First-principles data

gaseous SiCl4(NHMe2), name: tetrachloro(dimethylamine)silicon by G0W0@ωB97X-D3(BJ)//ωB97X-D3(BJ) → binding energy of occupied level 13 counted down from the HOMO, degenerate levels counted once 16.7 eV, binding energy of occupied level 14 counted down from the HOMO, degenerate levels counted once 17.9 eV, binding energy of occupied level 15 counted down from the HOMO, degenerate levels counted once 18.4 eV
gaseous Ti(SiH3)(NMe2)3, name: tris(dimethylamido)(silyl)titanium by G0W0@ωB97X-D3(BJ)//ωB97X-D3(BJ) (remark: not checked against measurements) → binding energy of occupied level 13 counted down from the HOMO, degenerate levels counted once 19.9 eV, binding energy of occupied level 14 counted down from the HOMO, degenerate levels counted once 22.9 eV, binding energy of occupied level 15 counted down from the HOMO, degenerate levels counted once 27.2 eV
gaseous RuBr3, name: ruthenium tribromide by G0W0@ωB97X-D3(BJ)//ωB97X-D3(BJ) (remark: not checked against measurements) → binding energy of occupied level 13 counted down from the HOMO, degenerate levels counted once 12.5 eV, binding energy of occupied level 14 counted down from the HOMO, degenerate levels counted once 13.0 eV, binding energy of occupied level 15 counted down from the HOMO, degenerate levels counted once 13.1 eV, binding energy of occupied level 16 counted down from the HOMO, degenerate levels counted once 13.4 eV, binding energy of occupied level 17 counted down from the HOMO, degenerate levels counted once 13.4 eV, binding energy of occupied level 18 counted down from the HOMO, degenerate levels counted once 14.1 eV
gaseous Mo(CO)5(PF3), name: pentacarbonyl(trifluorophosphine)molybdenum by G0W0@ωB97X-D3(BJ)//ωB97X-D3(BJ) (remark: not checked against measurements) → binding energy of occupied level 13 counted down from the HOMO, degenerate levels counted once 19.1 eV, binding energy of occupied level 14 counted down from the HOMO, degenerate levels counted once 19.3 eV, binding energy of occupied level 15 counted down from the HOMO, degenerate levels counted once 19.5 eV, binding energy of occupied level 16 counted down from the HOMO, degenerate levels counted once 22.6 eV, binding energy of occupied level 17 counted down from the HOMO, degenerate levels counted once 34.9 eV, binding energy of occupied level 18 counted down from the HOMO, degenerate levels counted once 38.3 eV
gaseous Ru(PF3)4, name: tetrakis(trifluorophosphine)ruthenium by G0W0@ωB97X-D3(BJ)//ωB97X-D3(BJ) (remark: not checked against measurements) → binding energy of occupied level 13 counted down from the HOMO, degenerate levels counted once 17.9 eV, binding energy of occupied level 14 counted down from the HOMO, degenerate levels counted once 18.5 eV, binding energy of occupied level 15 counted down from the HOMO, degenerate levels counted once 19.2 eV, binding energy of occupied level 16 counted down from the HOMO, degenerate levels counted once 19.5 eV, binding energy of occupied level 17 counted down from the HOMO, degenerate levels counted once 20.0 eV, binding energy of occupied level 18 counted down from the HOMO, degenerate levels counted once 22.4 eV
gaseous GeMe2(OMe)2, name: dimethoxydimethylgermane by G0W0@ωB97X-D3(BJ)//ωB97X-D3(BJ) (remark: not checked against measurements) → binding energy of occupied level 13 counted down from the HOMO, degenerate levels counted once 21.9 eV, binding energy of occupied level 14 counted down from the HOMO, degenerate levels counted once 22.5 eV, binding energy of occupied level 15 counted down from the HOMO, degenerate levels counted once 23.2 eV, binding energy of occupied level 16 counted down from the HOMO, degenerate levels counted once 29.9 eV, binding energy of occupied level 17 counted down from the HOMO, degenerate levels counted once 30.6 eV
gaseous NbCl5(SMe2), name: pentachloro(dimethyl sulfide)niobium by G0W0@ωB97X-D3(BJ)//ωB97X-D3(BJ) (remark: not checked against measurements) → binding energy of occupied level 13 counted down from the HOMO, degenerate levels counted once 16.3 eV, binding energy of occupied level 14 counted down from the HOMO, degenerate levels counted once 20.7 eV, binding energy of occupied level 15 counted down from the HOMO, degenerate levels counted once 23.6 eV, binding energy of occupied level 16 counted down from the HOMO, degenerate levels counted once 24.4 eV, binding energy of occupied level 17 counted down from the HOMO, degenerate levels counted once 24.9 eV, binding energy of occupied level 18 counted down from the HOMO, degenerate levels counted once 26.1 eV
gaseous SiF4(NHMe2), name: (dimethylamine)tetrafluorosilicon by G0W0@ωB97X-D3(BJ)//ωB97X-D3(BJ) → binding energy of occupied level 13 counted down from the HOMO, degenerate levels counted once 18.6 eV, binding energy of occupied level 14 counted down from the HOMO, degenerate levels counted once 19.8 eV
gaseous Nb(SiMe3)F4, name: tetrafluoro(trimethylsilyl)niobium by G0W0@ωB97X-D3(BJ)//ωB97X-D3(BJ) (remark: not checked against measurements) → binding energy of occupied level 13 counted down from the HOMO, degenerate levels counted once 15.9 eV, binding energy of occupied level 14 counted down from the HOMO, degenerate levels counted once 16.2 eV, binding energy of occupied level 15 counted down from the HOMO, degenerate levels counted once 16.3 eV, binding energy of occupied level 16 counted down from the HOMO, degenerate levels counted once 16.3 eV, binding energy of occupied level 17 counted down from the HOMO, degenerate levels counted once 16.6 eV, binding energy of occupied level 18 counted down from the HOMO, degenerate levels counted once 17.2 eV
gaseous VEt4, name: tetraethylvanadium by G0W0@ωB97X-D3(BJ)//ωB97X-D3(BJ) (remark: not checked against measurements) → binding energy of occupied level 13 counted down from the HOMO, degenerate levels counted once 15.4 eV, binding energy of occupied level 14 counted down from the HOMO, degenerate levels counted once 19.7 eV, binding energy of occupied level 15 counted down from the HOMO, degenerate levels counted once 23.6 eV
gaseous RuOBr4, name: tetrabromooxoruthenium by G0W0@ωB97X-D3(BJ)//ωB97X-D3(BJ) (remark: not checked against measurements) → binding energy of occupied level 13 counted down from the HOMO, degenerate levels counted once 24.7 eV, binding energy of occupied level 14 counted down from the HOMO, degenerate levels counted once 30.6 eV
gaseous B(CH2SiMe3)Cl2, name: dichloro(trimethylsilylmethyl)borane by G0W0@ωB97X-D3(BJ)//ωB97X-D3(BJ) (remark: not checked against measurements) → binding energy of occupied level 13 counted down from the HOMO, degenerate levels counted once 22.2 eV, binding energy of occupied level 14 counted down from the HOMO, degenerate levels counted once 23.4 eV, binding energy of occupied level 15 counted down from the HOMO, degenerate levels counted once 25.1 eV, binding energy of occupied level 16 counted down from the HOMO, degenerate levels counted once 26.1 eV
gaseous Zr(vinyl)(OMe)3, name: trimethoxo(vinyl)zirconium by G0W0@ωB97X-D3(BJ)//ωB97X-D3(BJ) (remark: not checked against measurements) → binding energy of occupied level 13 counted down from the HOMO, degenerate levels counted once 21.8 eV, binding energy of occupied level 14 counted down from the HOMO, degenerate levels counted once 23.2 eV, binding energy of occupied level 15 counted down from the HOMO, degenerate levels counted once 29.9 eV, binding energy of occupied level 16 counted down from the HOMO, degenerate levels counted once 36.9 eV
gaseous MoCl3(OtBu), name: (tert-butoxo)trichloromolybdenum by G0W0@ωB97X-D3(BJ)//ωB97X-D3(BJ) (remark: not checked against measurements) → binding energy of occupied level 13 counted down from the HOMO, degenerate levels counted once 13.1 eV, binding energy of occupied level 14 counted down from the HOMO, degenerate levels counted once 13.5 eV, binding energy of occupied level 15 counted down from the HOMO, degenerate levels counted once 13.8 eV, binding energy of occupied level 16 counted down from the HOMO, degenerate levels counted once 14.1 eV, binding energy of occupied level 17 counted down from the HOMO, degenerate levels counted once 14.9 eV, binding energy of occupied level 18 counted down from the HOMO, degenerate levels counted once 16.3 eV
gaseous BuPO3H2, name: butylphosphonic acid by G0W0@ωB97X-D3(BJ)//ωB97X-D3(BJ) → binding energy of occupied level 13 counted down from the HOMO, degenerate levels counted once 16.3 eV, binding energy of occupied level 14 counted down from the HOMO, degenerate levels counted once 16.7 eV, binding energy of occupied level 15 counted down from the HOMO, degenerate levels counted once 18.6 eV, binding energy of occupied level 16 counted down from the HOMO, degenerate levels counted once 19.7 eV